Calculated properties

Q: What does r2SCAN ΔSCF on r2SCAN+rVV10 geometries give for a Br atom (in BrH2Si; bonded to Si, and to Cu of the surface) of reacted SiH2Br2 (split into BrH2Si (on Cu) and Br (on Cu)) on bare Cu(111) (coverage 1.14 per nm²) (remark: its lab check passed, but had no case like this; other products may be lower)?
A: The Br 3d5/2 binding energy (referenced to the Fermi level, calibrated to one measured line) is 69.10 eV.

Q: What does HSE06 ΔSCF on r2SCAN+rVV10 geometries give for a surface Br atom (bonded to Ga of the adsorbate; 2.7 Å above the adsorbate-free surface's top heavy atom) beside reacted GaMe3 (split into C2H6BrGa (with Br from the slab, with no bond to the surface) and CH3 (on Si)) on 2×1-reconstructed Si(100) slab with both atoms of every dimer singly Br-terminated (coverage 0.85 per nm²) (remark: its lab check passed, but had no case like this; other products may be lower)?
A: The EB(Br 3d5/2) (adsorbate-free surface E_vac = 0, calibrated to one experimental line) is 74.02 eV.